Simulation summary

compound; symmetry; measured; functional; E_f [eV per atom]
Sc2V3F15; Pmm2; -; r2SCAN+U; -3.61
KInSn2; I-42d; -; r2SCAN; -0.26
Na3Li2BO4; C2/c; -; PBE; -1.77
YNi; Pm-3m; -; r2SCAN; -0.31
Tl3SbSe4; I-43m; -; r2SCAN+rVV10; -0.35
CsBi; P2_1/c; -; PBE; -0.40
LiReO3; R3c; -; PBE; -1.71
Tl4Mn3Se5; Cm; -; r2SCAN+rVV10; -0.66
Sr2Bi2O2Te3; C2/m; -; PBE; -1.37
delta2-molybdenum mononitride; -; MoN (phase not stated): formation enthalpy = -70 kJ/mol; r2SCAN; -0.22
MgVSiO4; Imma; -; r2SCAN; -2.82
YBi2O4Cl; P4/mmm; -; r2SCANh; -2.23
strontium ferrate(IV); P6_3/mmc; -; r2SCAN; -2.27
ZnHfF6; P4_2/m; -; r2SCAN; -3.48
YAgSn2Se4; Cmmm; -; r2SCAN; -0.89
YAlH6; R-3m; -; r2SCAN+rVV10; -0.38